First-principles data

Calculations on an O interstitial in 4H-SiC (P63mc, #186) (4H polytype, charge +1, spin 1/2, about Cs symmetry, nucleus: C with 4 Si at 1.85 to 1.90 Å, 2.78 Å from the atom with the most spin, mean of 2 alike) with hybrid DFT (HSE06) yield a principal ¹³C hyperfine value (smallest in size) of 15.7 MHz, a principal ¹³C hyperfine value (middle in size) of 15.7 MHz, a principal ¹³C hyperfine value (largest in size) of 26.0 MHz and a core-polarization part of the isotropic ¹³C hyperfine coupling of -3.01 MHz.
With hybrid DFT (HSE06), we obtain for the vacancy in cubic diamond (C) (charge -2, spin 1, about C3v symmetry, nucleus: C with 4 C at 1.50 to 1.56 Å, 1.5 Å from the atom with the most spin, mean of 6 alike) a principal ¹³C hyperfine value (smallest in size) of -5.59 MHz, a principal ¹³C hyperfine value (middle in size) of -8.29 MHz, a principal ¹³C hyperfine value (largest in size) of -8.67 MHz and a core-polarization part of the isotropic ¹³C hyperfine coupling of 0.85 MHz.
With hybrid DFT (HSE06), we obtain for a substitutional C impurity at the Si site in beta-Si3N4 (charge -3, spin 1/2, about C1 symmetry, nucleus: C with 2 N at 1.45 Å and 1 Si at 1.94 Å, part of the defect and with the most spin) (remark: this charge is never the stable one) a principal ¹³C hyperfine value (smallest in size) of 125 MHz, a principal ¹³C hyperfine value (middle in size) of 126 MHz, a principal ¹³C hyperfine value (largest in size) of 352 MHz and a core-polarization part of the isotropic ¹³C hyperfine coupling of -86.6 MHz.
With hybrid DFT (HSE06), we obtain for C on O's site next to Mg on Si's site in α-quartz SiO2 (P3221) (charge 0, spin 1, about C1 symmetry, nucleus: C with 1 O at 1.35 Å and 1 Si at 1.84 Å, part of the defect and with the most spin) (remark: the ground state is unsure) a principal ¹³C hyperfine value (smallest in size) of 112 MHz, a principal ¹³C hyperfine value (middle in size) of 222 MHz, a principal ¹³C hyperfine value (largest in size) of 237 MHz and a core-polarization part of the isotropic ¹³C hyperfine coupling of -83.4 MHz.
With hybrid DFT (HSE06), we obtain for a substitutional C impurity at the O site in baddeleyite (ZrO2) (charge +2, spin 1, on the O site with 3 Zr at a mean 2.09 Å, about C1 symmetry, nucleus: C with 1 O at 1.32 Å and 3 Zr at 2.37 to 2.44 Å, part of the defect and with the most spin) (remark: this charge is never the stable one; the ground state is unsure) a principal ¹³C hyperfine value (smallest in size) of 3.46 MHz, a principal ¹³C hyperfine value (middle in size) of 92.2 MHz, a principal ¹³C hyperfine value (largest in size) of 101 MHz and a core-polarization part of the isotropic ¹³C hyperfine coupling of -66.8 MHz.